Calculated properties

According to HSE06 + one-dimensional multiphonon theory, a Ru interstitial in m-HfO2 (net spin 0 μB at charge 0 and 1 μB at charge -1, in a metastable form at charge -1) (remark: one charge is never the lowest (negative U); from an extrapolated curve; near or past the s-wave limit, so it only shows fast capture; such values missed their lab check badly, and real capture can be far faster) has a direct NMP electron capture cross section, 300 K, charge state 0 of 3.4e-14 cm², a direct NMP electron capture cross section, 150 K, charge state 0 of 4.9e-14 cm², a direct NMP electron capture cross section, 450 K, charge state 0 of 2.8e-14 cm², a C_n (300 K, direct multiphonon capture, defect charge q = 0 before capture) of 3.2e-07 cm³/s and an activation energy of the electron capture cross-section near 300 K, charge state 0 of -0.01 eV.
According to DD-r2SCAN + one-dimensional multiphonon theory with HSE06 coupling, Ca on Si's site in 4H-SiC (P63mc) (on the quasi-cubic site of Si, net spin 1 μB at charge -1 and 0 μB at charge -2) (remark: from an extrapolated curve; other routes probably dominate; depends on where the coupling is taken; such values missed their lab check badly, and real capture can be far faster) has a direct non-radiative multiphonon capture cross-section for holes at 300 K, defect initially in charge state -2 of 9.3e-20 cm².
At the HSE06 + one-dimensional multiphonon theory level, a complex of a N vacancy defect and a H interstitial in alpha-GaN (net spin 1 μB at charge +1 and 0 μB at charge 0) (remark: one charge is never the lowest (negative U); from an extrapolated curve; near or past the s-wave limit, so it only shows fast capture; such values missed their lab check badly, and real capture can be far faster) shows a direct NMP electron capture cross section, 300 K, charge state +1 of 6.9e-13 cm², a direct NMP electron capture cross section, 150 K, charge state +1 of 1.6e-12 cm², a direct NMP electron capture cross section, 450 K, charge state +1 of 4.1e-13 cm², a C_n (300 K, direct multiphonon capture, defect charge q = +1 before capture) of 1.8e-05 cm³/s and an activation energy of the electron capture cross-section near 300 K, charge state +1 of -0.03 eV.
At the DD-r2SCAN + one-dimensional multiphonon theory with HSE06 coupling level, P replacing N in beta-Si3N4 (on the N site with 3 Si neighbours at a mean 1.73 Å, net spin 0 μB at charge +2 and 1 μB at charge +1) (remark: one charge is never the lowest (negative U); such values missed their lab check badly, and real capture can be far faster) shows a direct non-radiative multiphonon capture cross-section for holes at 300 K, defect initially in charge state +1 of 1.4e-18 cm².